Calculated properties

Within r2SCAN, v_B in zinc-blende BAs (total spin moment of 2 μB in the -1 charge state and 1 μB in the -2 charge state) (remark: the spin is unsure; such values missed their lab check) is found to have an E_rel (q = -1, from the q = -2 geometry) of 0.08 eV, a mean number of phonons emitted (Huang–Rhys factor) on relaxing in charge state -1 from the charge -2 geometry of 3.7, an effective vibrational energy ħΩ of the charge -1 state along the -1/-2 configuration coordinate of 22 meV, an E_rel (q = -2, from the q = -1 geometry) of 0.08 eV, a mean number of phonons emitted (Huang–Rhys factor) on relaxing in charge state -2 from the charge -1 geometry of 3.9 and an effective vibrational energy ħΩ of the charge -2 state along the -1/-2 configuration coordinate of 21 meV.

SiH2 on β-Si3N4(0001) with surface coverages of 6.0 NH2/nm² and 6.0 NH/nm² (0.67 intact molecules per nm²) was studied in r2SCAN+rVV10, where its adsorbate charge state from Bader charge analysis (net charge, electron gain negative) equals -0.01 e and its adsorption-induced change in vacuum level, ΔE_vac equals 0.92 eV.